Simulation summary

According to PBEsol (partly with r2SCAN force constants) + T-matrix and Boltzmann transport, a vacancy on O's site in monoclinic HfO2 [P21/c] (threefold O site, charge +2, no free-carrier scattering, 1e20 defects/cm³, averaged over directions) (remark: the same calculation in r2SCAN missed its lab check on dopants that give free carriers; the defect's scattering is probably a little low; the host's anharmonic force constants fit less well than usual; a lower structure may have been missed; this charge state may not be the stable one) has a phonon thermal conductivity at room temperature with mean free paths limited to 20 nm by boundary scattering of 4.62 W/m·K, a phonon thermal conductivity at room temperature with mean free paths limited to 100 nm by boundary scattering of 6.94 W/m·K and a phonon thermal conductivity at room temperature with mean free paths limited to 1000 nm by boundary scattering of 9.59 W/m·K.

At the r2SCAN + T-matrix and Boltzmann transport level, cadmium substituting for silicon (Cd<sub>Si</sub>) in 4H-silicon carbide (4H, hex. Si site, net charge -2, excl. free-carrier scattering, orientation avg.) (remark: this method missed its lab check on dopants that give free carriers; the defect's scattering is probably a little low) shows a lattice contribution to the thermal conductivity at room temperature with 1 × 10¹⁷ defects per cm³ of 423 W/m·K, a lattice thermal conductivity (LTC) with 1 × 10^18 defects/cm^3 at room temperature of 391 W/m·K, a κ<sub>lat</sub>(300 K) at a defect concentration of 1×10¹⁹ cm⁻³ of 308 W/m·K and a lattice thermal conductivity (LTC) with 1 × 10^20 defects/cm^3 at room temperature of 162 W/m·K.

According to r2SCAN + T-matrix and Boltzmann transport, As on Al's site in α-Al2O3 [R-3c] (neutral, averaged over directions) (remark: this method missed its lab check) has a lattice contribution to the thermal conductivity at room temperature with 1 × 10¹⁷ defects per cm³ of 39.5 W/m·K, a lattice thermal conductivity (LTC) with 1 × 10^18 defects/cm^3 at room temperature of 39.3 W/m·K, a κ<sub>lat</sub>(300 K) at a defect concentration of 1×10¹⁹ cm⁻³ of 37.7 W/m·K, a lattice thermal conductivity (LTC) with 1 × 10^20 defects/cm^3 at room temperature of 29.5 W/m·K and a phononic thermal conductivity at room temperature with 1 × 10²¹ defects per cubic centimetre of 15.4 W/m·K.

According to r2SCAN + T-matrix and Boltzmann transport, fluorine in an interstitial position (F<sub>i</sub>) in zinc-blende indium arsenide [F-43m, #216] (q = -1, without phonon-carrier scattering) (remark: this method missed its lab check on dopants that give free carriers; the defect's scattering is probably a little low; the host's gap nearly or wholly closes in this functional) has a lattice contribution to the thermal conductivity at room temperature with 1 × 10¹⁷ defects per cm³ of 24.2 W/m·K, a lattice thermal conductivity (LTC) with 1 × 10^18 defects/cm^3 at room temperature of 24.0 W/m·K, a κ<sub>lat</sub>(300 K) at a defect concentration of 1×10¹⁹ cm⁻³ of 22.6 W/m·K, a lattice thermal conductivity (LTC) with 1 × 10^20 defects/cm^3 at room temperature of 16.7 W/m·K and a phononic thermal conductivity at room temperature with 1 × 10²¹ defects per cubic centimetre of 8.39 W/m·K.

At the PBEsol (partly with r2SCAN force constants) + T-matrix and Boltzmann transport level, bromine on a lattice site (Br<sub>Ge</sub>) in germanium-I (q = +1, defect density 1×10²⁰ cm⁻³, without phonon-carrier scattering) (remark: the same calculation in r2SCAN missed its lab check on dopants that give free carriers; rough, as its electronic state depends on the k-points; the host's gap nearly or wholly closes in this functional) shows a lattice thermal conductivity at room temperature with defect scattering from the mass difference only of 49.7 W/m·K and a κ<sub>L</sub> (300 K, defect IFC perturbation only) of 25.0 W/m·K.

According to PBEsol (partly with r2SCAN force constants) + T-matrix and Boltzmann transport, interstitial Fe in cubic BAs [F-43m] (neutral, 2 unpaired electrons) (remark: the same calculation in r2SCAN missed its lab check; leaves out scattering by the defect's spin or reorientation; from a small supercell, whose images affect the defect strongly) has a lattice contribution to the thermal conductivity at room temperature with 1 × 10¹⁷ defects per cm³ of 1220 W/m·K, a lattice thermal conductivity (LTC) with 1 × 10^18 defects/cm^3 at room temperature of 1010 W/m·K, a κ<sub>lat</sub>(300 K) at a defect concentration of 1×10¹⁹ cm⁻³ of 461 W/m·K, a lattice thermal conductivity (LTC) with 1 × 10^20 defects/cm^3 at room temperature of 149 W/m·K and a phononic thermal conductivity at room temperature with 1 × 10²¹ defects per cubic centimetre of 61.4 W/m·K.

According to r2SCAN + T-matrix and Boltzmann transport, interstitial Mo in wurtzite AlN [P63mc] (neutral, 1e20 defects/cm³, averaged over directions) (remark: this method missed its lab check) has a phonon thermal conductivity at room temperature with mean free paths limited to 20 nm by boundary scattering of 24.1 W/m·K, a phonon thermal conductivity at room temperature with mean free paths limited to 100 nm by boundary scattering of 45.2 W/m·K and a phonon thermal conductivity at room temperature with mean free paths limited to 1000 nm by boundary scattering of 73.7 W/m·K.

At the PBEsol (partly with r2SCAN force constants) + T-matrix and Boltzmann transport level, O on Sb's site in AlSb [F-43m] (charge -1, O relaxed off the site, no free-carrier scattering, 1e20 defects/cm³) (remark: the same calculation in r2SCAN missed its lab check on dopants that give free carriers; the defect's scattering is probably a little low) shows a phonon thermal conductivity at room temperature with mean free paths limited to 20 nm by boundary scattering of 2.92 W/m·K, a phonon thermal conductivity at room temperature with mean free paths limited to 100 nm by boundary scattering of 4.74 W/m·K and a phonon thermal conductivity at room temperature with mean free paths limited to 1000 nm by boundary scattering of 7.07 W/m·K.

According to r2SCAN + T-matrix and Boltzmann transport, boron substituting for nitrogen (B<sub>N</sub>) in hexagonal gallium nitride (1E20 defects/cm3 of charge +4, B shifted off its lattice site (interstitial-like, adjacent vacancy), no phonon scattering by carriers, direction-averaged) (remark: this method missed its lab check on dopants that give free carriers; rough, as a distortion around the defect is nearly unstable) has a lattice thermal conductivity at room temperature with defect scattering from the mass difference only of 240 W/m·K.

According to r2SCAN + T-matrix and Boltzmann transport, gallium substituting for indium (Ga<sub>In</sub>) in wurtzite indium nitride [P6<sub>3</sub>mc, #186] (charge q = 0, n<sub>def</sub> = 1×10²⁰ cm⁻³) (remark: this method missed its lab check) has a 300 K lattice thermal conductivity k<sub>⊥c</sub> of 74.0 W/m·K and a lattice contribution to the thermal conductivity in the c direction at room temperature of 78.6 W/m·K.

At the PBEsol (partly with r2SCAN force constants) + T-matrix and Boltzmann transport level, Sc on Zn's site in wurtzite ZnO [P63mc] (charge +1, no free-carrier scattering, 1e20 defects/cm³, averaged over directions) (remark: the same calculation in r2SCAN missed its lab check on dopants that give free carriers; the defect's scattering is probably a little low) shows a phonon thermal conductivity at room temperature with mean free paths limited to 20 nm by boundary scattering of 9.61 W/m·K, a phonon thermal conductivity at room temperature with mean free paths limited to 100 nm by boundary scattering of 18.5 W/m·K and a phonon thermal conductivity at room temperature with mean free paths limited to 1000 nm by boundary scattering of 30.2 W/m·K.

According to HSE06 (partly with r2SCAN force constants) + T-matrix and Boltzmann transport, nitrogen on a lattice site (N<sub>C</sub>) in cubic C (carbon) [Fd-3m, #227] (uncharged, spin moment 1 μ<sub>B</sub> per defect, 1e20 defects per cm³) (remark: the same calculation in r2SCAN missed its lab check; leaves out scattering by the defect's spin or reorientation; from a small supercell, whose images affect the defect strongly) has a lattice thermal conductivity at room temperature with defect scattering from the mass difference only of 2500 W/m·K and a κ<sub>L</sub> (300 K, defect IFC perturbation only) of 1290 W/m·K.

According to HSE06 (partly with r2SCAN force constants) + T-matrix and Boltzmann transport, potassium substituting for gallium (K<sub>Ga</sub>) in zinc-blende gallium arsenide (charge state -2, off-center K, free-carrier scattering neglected, defect concentration 1×10²⁰ cm⁻³) (remark: the same calculation in r2SCAN missed its lab check on dopants that give free carriers; from a small supercell, whose images affect the defect strongly; rough, as an atom is too loosely held to be harmonic) has a lattice thermal conductivity at room temperature with defect scattering from the mass difference only of 42.5 W/m·K.

According to r2SCAN + T-matrix and Boltzmann transport, tin substituting for silicon (Sn<sub>Si</sub>) in β-silicon nitride (charge q = 0, n<sub>def</sub> = 1×10²⁰ cm⁻³) (remark: this method missed its lab check; may not be converged in the phonon mesh; this method makes the pure crystal's conductivity far too high) has a 300 K lattice thermal conductivity k<sub>⊥c</sub> of 54.0 W/m·K and a lattice contribution to the thermal conductivity in the c direction at room temperature of 98.2 W/m·K.

According to HSE06 (partly with r2SCAN force constants) + T-matrix and Boltzmann transport, hydrogen in an interstitial position (H<sub>i</sub>) in zinc-blende gallium phosphide [F-43m, #216] (q = -1, defect density 1×10²⁰ cm⁻³, without phonon-carrier scattering) (remark: the same calculation in r2SCAN missed its lab check on dopants that give free carriers; the defect's scattering is probably a little low; may not be converged in the phonon mesh) has a phonon thermal conductivity at room temperature with mean free paths limited to 20 nm by boundary scattering of 6.50 W/m·K, a phonon thermal conductivity at room temperature with mean free paths limited to 100 nm by boundary scattering of 13.5 W/m·K and a phonon thermal conductivity at room temperature with mean free paths limited to 1000 nm by boundary scattering of 24.2 W/m·K.

According to r2SCAN + T-matrix and Boltzmann transport, carbon substituting for magnesium (C<sub>Mg</sub>) in cubic MgO (magnesium oxide) [Fm-3m, #225] (charge state +2, off-center C, free-carrier scattering neglected, defect concentration 1×10²⁰ cm⁻³) (remark: this method missed its lab check on dopants that give free carriers) has a lattice thermal conductivity at room temperature with defect scattering from the mass difference only of 51.5 W/m·K.

At the HSE06 (partly with r2SCAN force constants) + T-matrix and Boltzmann transport level, magnesium in an interstitial position (Mg<sub>i</sub>) in c-boron nitride (q = +2, defect density 1×10²⁰ cm⁻³, without phonon-carrier scattering) (remark: the same calculation in r2SCAN missed its lab check on dopants that give free carriers; the defect's scattering is probably a little low; from a small supercell, whose images affect the defect strongly) shows a phonon thermal conductivity at room temperature with mean free paths limited to 20 nm by boundary scattering of 49.8 W/m·K, a phonon thermal conductivity at room temperature with mean free paths limited to 100 nm by boundary scattering of 104 W/m·K and a phonon thermal conductivity at room temperature with mean free paths limited to 1000 nm by boundary scattering of 177 W/m·K.

According to PBEsol (partly with r2SCAN force constants) + T-matrix and Boltzmann transport, silicon in an interstitial position (Si<sub>i</sub>) in zinc-blende boron phosphide (q = +2, without phonon-carrier scattering) (remark: the same calculation in r2SCAN missed its lab check on dopants that give free carriers; from a small supercell, whose images affect the defect strongly; the force constants are rough) has a lattice contribution to the thermal conductivity at room temperature with 1 × 10¹⁷ defects per cm³ of 493 W/m·K, a lattice thermal conductivity (LTC) with 1 × 10^18 defects/cm^3 at room temperature of 474 W/m·K, a κ<sub>lat</sub>(300 K) at a defect concentration of 1×10¹⁹ cm⁻³ of 374 W/m·K, a lattice thermal conductivity (LTC) with 1 × 10^20 defects/cm^3 at room temperature of 194 W/m·K and a phononic thermal conductivity at room temperature with 1 × 10²¹ defects per cubic centimetre of 77.8 W/m·K.

According to PBEsol (partly with r2SCAN force constants) + T-matrix and Boltzmann transport, magnesium in an interstitial position (Mg<sub>i</sub>) in zinc-blende indium phosphide (q = +2, defect density 1×10²⁰ cm⁻³, without phonon-carrier scattering) (remark: the same calculation in r2SCAN missed its lab check on dopants that give free carriers; the defect's scattering is probably a little low) has a κ<sub>L</sub> (300 K, massless defect, IFC perturbation only) of 26.9 W/m·K.

According to PBEsol (partly with r2SCAN force constants) + T-matrix and Boltzmann transport, aluminum substituting for indium (Al<sub>In</sub>) in rhombohedral ZnInGaO<sub>4</sub> (indium gallium zinc oxide) [R3m, #160] (modeled as ordered, uncharged defects at 1E20/cm³) (remark: the same calculation in r2SCAN missed its lab check; the real, disordered material conducts heat much less well) has a 300 K lattice thermal conductivity k<sub>⊥c</sub> of 23.4 W/m·K and a lattice contribution to the thermal conductivity in the c direction at room temperature of 17.6 W/m·K.

According to r2SCAN + T-matrix and Boltzmann transport, carbon substituting for phosphorus (C<sub>P</sub>) in B3 aluminum phosphide (q = -1, defect density 1×10²⁰ cm⁻³, without phonon-carrier scattering) (remark: this method missed its lab check on dopants that give free carriers; the defect's scattering is probably a little low) has a κ<sub>L</sub> (300 K, defect IFC perturbation only) of 76.6 W/m·K.

At the PBEsol (partly with r2SCAN force constants) + T-matrix and Boltzmann transport level, lithium in an interstitial position (Li<sub>i</sub>) in beta-gallium oxide (q = +1, without scattering by free carriers, defect density 1e20 cm^-3, b < c < a setting) (remark: the same calculation in r2SCAN missed its lab check on dopants that give free carriers; the defect's scattering is probably a little low) shows a κ<sub>ph</sub> (∥ a, 300 K) of 11.2 W/m·K, a lattice thermal conductivity along the b axis at room temperature of 18.4 W/m·K and a lattice thermal conductivity perpendicular to the ab plane at room temperature of 14.7 W/m·K.

At the r2SCAN + T-matrix and Boltzmann transport level, zinc in an interstitial position (Zn<sub>i</sub>) in zinc-blende Ge<sub>0.5</sub>Si<sub>0.5</sub> [F-43m, #216] (modeled as ordered, uncharged defects at 1E20/cm³) (remark: this method missed its lab check; the real, disordered material conducts heat much less well) shows a κ<sub>L</sub> (300 K, massless defect, IFC perturbation only) of 75.0 W/m·K.

At the r2SCAN + T-matrix and Boltzmann transport level, silicon substituting for beryllium (Si<sub>Be</sub>) in wurtzite beryllium oxide (charge q = 0, n<sub>def</sub> = 1×10²⁰ cm⁻³) (remark: this method missed its lab check) shows a 300 K lattice thermal conductivity k<sub>⊥c</sub> of 120 W/m·K and a lattice contribution to the thermal conductivity in the c direction at room temperature of 133 W/m·K.

At the HSE06 (partly with r2SCAN force constants) + T-matrix and Boltzmann transport level, arsenic substituting for indium (As<sub>In</sub>) in bixbyite indium oxide (In position of site symmetry S<sub>6</sub>, defect charge +2, defect density 1E20/cm³, electron-phonon scattering not included) (remark: the same calculation in r2SCAN missed its lab check on dopants that give free carriers; the defect's scattering is probably a little low) shows a κ<sub>L</sub> (300 K, defect IFC perturbation only) of 11.9 W/m·K.

At the PBEsol (partly with r2SCAN force constants) + T-matrix and Boltzmann transport level, iron on a lattice site (Fe<sub>Si</sub>) in diamond cubic silicon (charge state -1, 1 unpaired electron, free-carrier scattering neglected, defect concentration 1 × 10²⁰ cm⁻³) (remark: the same calculation in r2SCAN missed its lab check on dopants that give free carriers; leaves out scattering by the defect's spin or reorientation; rough, as its electronic state depends on the k-points) shows a phonon thermal conductivity at room temperature with mean free paths limited to 20 nm by boundary scattering of 11.2 W/m·K, a phonon thermal conductivity at room temperature with mean free paths limited to 100 nm by boundary scattering of 19.9 W/m·K and a phonon thermal conductivity at room temperature with mean free paths limited to 1000 nm by boundary scattering of 27.2 W/m·K.